When the transition state in the aqueous cleavage of the Sc-N bond of ScCl2(H2O)-NHSc(OH)2(H2O) (a cluster model of ScN) by OH⁻ (3 further explicit waters, etchant at 1 mol/L, hydrolysis; at this point: Sc-N breaks and H transfer) is calculated with B3LYP-D4/C-PCM, the Sc-N distance (bond to the leaving group) is 2.629 Å and the magnitude of the imaginary frequency is 1065 cm-1.
When a Zn atom (bonded to 4 O; 3.84 Å from the defect) at an O vacancy (charge 0; the missing O was bonded to 3 Ga and 1 Zn; nearest metals Ga at 1.4 Å, Ga at 1.8 Å, Zn at 2.6 Å, Ga at 2.8 Å and Ga at 3.5 Å) in amorphous oxide of Ga and Zn in the atomic ratio 5:1 is calculated with DFT-r2SCAN (remark: such values missed their lab check; a learned potential made the glass; includes a lasting rearrangement of the glass), the quadrupole coupling C_Q of ⁶⁷Zn is -11.9 MHz and the field-gradient asymmetry η is 0.64.
When the gas-phase abstraction Ta((CH3)3CN)(N(CH3)2)3 + OH → Ta(CH3C(CH2)(CH3)N)(N(CH3)2)3 + H2O is calculated with transition-state theory with Eckart tunneling on PBE0-D3(BJ)//ωB97X-D3(BJ) (remark: not checked against measurements; overstated, as the saddle lies below the reactants; the pair may be trapped as a complex), the log10 of the rate constant in cm³ molecule⁻¹ s⁻¹ (100 °C, high-pressure limit) is -10.3, the log10 of the rate constant in cm³ molecule⁻¹ s⁻¹ (200 °C, high-pressure limit) is -10.9, the log10 of the rate constant in cm³ molecule⁻¹ s⁻¹ (300 °C, high-pressure limit) is -11.2 and the log10 of the rate constant in cm³ molecule⁻¹ s⁻¹ (400 °C, high-pressure limit) is -11.4.
We ran rev-vdW-DF2 on an ordered monolayer of the amine C12H27N (R-NH2 → RNH2*, R = dodecyl) on bare β-Ga2O3(010) (1.46 molecules per nm², 1 per cell) and found that its number of gauche bonds in the tails is 0 per cell, its mean number of bonds to the surface is 1 per molecule and its bond length from the molecule's N to the surface's Ga is 2.01 Å.
We ran HSE06 on r2SCAN geometries on an O atom (bonded to 3 In and 1 Zn; 2.80 Å from the defect) at interstitial H (charge -1; as a hydroxyl; nearest metals Zn at 2.5 Å, Zn at 2.6 Å, Zn at 2.7 Å, In at 2.9 Å and Zn at 3.2 Å) in amorphous oxide of In and Zn in the atomic ratio 1:1 (remark: such values missed their lab check; a learned potential made the glass; it may ionize in a larger cell; metals trap two of the electrons, and in HSE06 such forms are almost never as stable as charge +1) and found that its quadrupole coupling C_Q of ¹⁷O is 2.86 MHz.
When the O atom (of those within 4 Å) whose 1s level changes most at an O vacancy holding one H (charge +1) in amorphous oxide of In and Ga in the atomic ratio 2:1 is calculated with HSE06 ΔSCF on r2SCAN geometries (remark: not checked against measurements; a learned potential made the glass; without the cell's charged background, about 0.2 eV higher per unit of positive charge; some sites aren't minima in HSE06; some sites include a lasting rearrangement of the glass), the core-level O 1s binding-energy shift (relative to its element's mean in the defect-free film, mean over the 3 sites where it's bonded to 4 In) is 0.30 eV.
We ran DFT-r2SCAN on a freestanding 0.44-nm-thick (10-10)-oriented thin film of Al3Pt2 (#164) (conduction along [0001] at 300 K, 4 layers of atoms, each face ending in aluminum) (remark: not checked against measurements; very sensitive to the Fermi level) and found that its ballistic conductance per width is 0.635 G₀/nm, its ballistic conductance per cross-sectional area is 0.112 ×10¹⁵ S/m², its ratio to the bulk's ballistic conductance per area is 0.351 and its ratio to the bulk's conductivity (at the same constant relaxation time) is 0.180.
When one adsorbed Pb atom on an Pd(111) substrate is calculated with transition-state theory on RPBE with PBEsol's prefactor (remark: the same calculation in r2SCAN+rVV10 missed its lab check on barriers; the slab's magnetism may be an artefact; only a scale, as the barrier is under 3 kT), the rate per path of hopping in the easiest direction (250 °C) is 1.3e+11 s⁻¹ and the rate per path of hopping in the easiest direction (400 °C) is 2.2e+11 s⁻¹.
When B substituting for C at the C core of a 90° Shockley partial in SiC (#216) (Burgers vector 1/6⟨112⟩, line along ⟨110⟩, glide plane (111), core structure: glide set, with the double-period reconstruction, one defect per 12.3 Å of line) is calculated with DFT-r2SCAN (remark: not checked against measurements), the transition level above the bulk valence band (+1/0, at the core) is 0.62 eV, the transition level above the bulk valence band (0/-1, at the core) is 1.00 eV, the transition level above the bulk valence band (+1/0, in the bulk) is 0.03 eV and the transition level above the bulk valence band (0/-1, in the bulk) is 0.42 eV.
When the reaction Al(CH3)3* + MoCl5* → Al(CH3)3Cl* + MoCl4* on Mo(111) is calculated with harmonic transition-state theory on r2SCAN+rVV10//rev-vdW-DF2 (remark: the same calculation in rev-vdW-DF2 missed its lab check on barriers; only an estimate, as no saddle converged; further bonds break past the saddle), the log10 of the forward rate constant in s⁻¹ (200 °C, per site at unit coverages) is 2.0, the log10 of the forward rate constant in s⁻¹ (300 °C, per site at unit coverages) is 4.3, the log10 of the forward rate constant in s⁻¹ (400 °C, per site at unit coverages) is 5.9 and the log10 of the backward rate constant in s⁻¹ (300 °C, per site at unit coverages) is 13.1.
We ran PBEsol on HSE06 geometries on the (H_{i} + Mg_{Zr}) complex in monoclinic ZrO2 (charge 0, spin 1/2, about C1 symmetry, nucleus: O with 2 Zr at 2.08 to 2.12 Å and 1 O at 2.35 Å, with the most spin) (remark: this charge is never the stable one) and found that its isotropic ¹⁷O hyperfine coupling a is -24.1 MHz, its axial ¹⁷O hyperfine coupling b (A∥ = a + 2b) is -83.2 MHz, its quadrupole coupling eQVzz/h of ¹⁷O is -9.04 MHz and its net spin on the atom (in its Voronoi cell) is 0.553 electrons.
When 2H-MoTe2:Ru (P63/mmc, [Ru] = 5.4×10²⁰ cm⁻³, 4.17% of Mo sites) (bulk layered, fixed cell of the undoped crystal (r2SCAN+rVV10), periodic neutral dopants, C2v site, SOC excluded) is calculated with TASK on r2SCAN+rVV10 geometries (remark: not checked against measurements; another form is close in energy, and other methods may prefer it), the theoretical mean energy of the lowest impurity band in the gap (above the valence band edge) is 0.42 eV, the theoretical bottom of the lowest impurity band in the gap (above the valence band edge) is 0.32 eV, the theoretical top of the lowest impurity band in the gap (above the valence band edge) is 0.47 eV, the filling of the lowest impurity band in the gap is 100 %, the share on Ru of the lowest impurity band in the gap is 13 % and the share on Ru's neighbors of the lowest impurity band in the gap is 9 %.
When the reaction O-TiCl3* + H2O → O-TiCl2(OH)* + HCl (co-reactant's ligand exchange; following O-H* + TiCl4 → O-TiCl3* + HCl; the grafted Ti is bonded to one O and one OH of the surface) on amorphous HfO2 surface with 6.7 OH groups per square nanometer (periodic cell with a 1.19 nm² cross section) is calculated with rev-vdW-DF2//r2SCAN+rVV10 (remark: not checked against measurements; one patch of a glass that a learned potential made), the adsorption energy before reaction (negative if bound) is -0.57 eV, the reaction energy (from the separated reactants to the separated products) is -0.02 eV, the reaction energy (from the separated reactants to the adsorbed products, before desorption) is -0.51 eV and the desorption energy of the gaseous product is 0.49 eV.
We ran DFT-HSE06 on Hf on Ga's site in zinc-blende GaAs (F-43m) (in its lowest form at each charge) and found that its relaxation volume (charge 0) is 12.5 Å³, its slope of the formation energy with tensile biaxial strain in the (001) plane (charge 0, minimum over orientations) is -80 meV/%, its slope of the formation energy with tensile biaxial strain in the (001) plane (charge 0, maximum over orientations) is -35 meV/%, its slope of the formation energy with tensile strain under uniaxial stress along [110] (charge 0, minimum over orientations) is -39 meV/% and its slope of the formation energy with tensile strain under uniaxial stress along [110] (charge 0, maximum over orientations) is -17 meV/%.
When an ordered monolayer of the aminosilane C10H16F9NSi (O-H* + R-SiMe2(NMe2) → O-SiMe2R* + HNMe2, R = 1H,1H,2H,2H-perfluorohexyl) on OH-terminated α-Al2O3(0001) with a bridging OH density of 15.3 nm⁻² (coverage 3.41 molecules nm⁻², 2 per surface cell) is calculated with BEEF-vdW on rev-vdW-DF2 geometries (remark: not checked against measurements), the reaction energy per molecule (from the uncoated surface and the gas, negative if favourable) is 1.10 eV.
We ran r2SCAN+rVV10 on a regular Si–O bond near the SiO2/4H-SiC interface on the polar faces, model 3 (0.2 Å into the amorphous SiO2 from interface 1, the Si face, (0001), of 4H-SiC against SiO2, total charge 0, reaction: Si-O + HF → Si-F + H-O) (remark: one path at one site in one model; not checked against measurements) and found that its energy of the initial state relative to the neutral site alone and HF in the gas is -0.36 eV, its energy of the transition state relative to the neutral site alone and HF in the gas is 0.37 eV and its energy of the final state relative to the neutral site alone and HF in the gas is -1.19 eV.
We ran HSE06 on r2SCAN geometries on InGaZnO4 (R3m) containing 3.1×10²¹ cm⁻³ of I_O defects (6.25% of O sites) (Ga and Zn each in their own layers, supercell of neutral dopants, dopant site with 1 Ga and 3 Zn nearest neighbors, lattice constants from undoped r2SCAN, SOC not included) (remark: not checked against measurements) and found that its theoretical band gap of the undoped host is 2.996 eV.
We ran DFT-r2SCAN on Al-substituted N site in an a-Ta2O5 stack with TiN(001) electrodes on both sides and 5.2 more O per square nanometre (interface 1, 1.5 Å from the electrode's outermost plane, site with 5 Ti neighbours, 8.6×10¹³ per cm²) (remark: one site in one model; the defect moves or rebonds away from this site) and found that its length of the Al atom's shortest bond, to O is 1.810 Å and its Bader charge of the Al atom is 1.72 e.
We ran r2SCAN+rVV10//rev-vdW-DF2 on the reaction Cu(CF2C(O)CHC(CF3)O)(hfac)* → Cu(CF2C(O)CHC(CF3)O)* + hfac* on Al/Cu-terminated η2-CuAl(001) (axes b < c < a) (hfac: hexafluoroacetylacetonate) (remark: the same calculation in rev-vdW-DF2 missed its lab check; only an estimate, as no saddle converged; further bonds break past the saddle) and found that its activation barrier from the adsorbed reactant is 0.60 eV.
We ran DFT-r2SCAN on the (Ti_{Al} + Ge_{Al}) complex in wurtzite AlN (energetically preferred configuration in each charge state) (remark: the pair may not be bound; not checked against measurements) and found that its relaxation volume (charge +2, Fermi level at the valence band top) is 4.3 Å³, its relaxation volume (charge +2, Fermi level at the conduction band bottom) is 17.8 Å³, its slope of the formation energy with tensile biaxial strain in the (001) plane (charge +2, Fermi level at the valence band top) is 88 meV/%, its slope of the formation energy with tensile strain under uniaxial stress along [100] (charge +2, Fermi level at the valence band top, minimum over orientations) is 25 meV/% and its slope of the formation energy with tensile strain under uniaxial stress along [100] (charge +2, Fermi level at the valence band top, maximum over orientations) is 36 meV/%.
When a random distribution of Cl on the Ir sublattice of AlIr (#221) (c = 11.8/100 per lattice site, or 24% relative to Ir sites only) is calculated with DFT-PBEsol (remark: the lattice partly rebuilt itself on relaxing; a cell changed shape, which a film might not allow; not fully relaxed), the root-mean-square displacement of the atoms from their lattice sites is 0.67 Å and the largest principal strain against the perfect crystal at equal volume (in any cell, uncertain by up to 2 points) is 6.8 %.
We ran DFT-r2SCAN on Ge diffusing by the vacancy mechanism in RhSi (#62) (Si-substitutional, in a pair with V_Si, axes chosen so that c > a > b) (remark: this method missed its lab check) and found that its activation energy of diffusion at a fixed vacancy concentration is 0.98 eV.
We ran r2SCAN+rVV10 on antipolar orthorhombic (Pbca) Hf0.5Zr0.5O2 with Sc on 6.25% of the cation sites and Cl on 3.12% of the anion sites (stress-free, one quasi-random Hf15Zr15Sc2O62Cl2 cell) and found that its mean Bader charge of Sc is 2.08 e, its mean Bader charge of Hf is 2.73 e, its mean Bader charge of Zr is 2.68 e, its mean Bader charge of O is -1.35 e and its mean Bader charge of Cl is -0.70 e.
When the removal of one chlorine atom from an isolated SbCl2(NiPr2) molecule to leave SbCl(NiPr2) is calculated with ωB97M-V//ωB97X-D3(BJ) (remark: not checked against measurements), the bond dissociation energy at 0 K is 3.52 eV.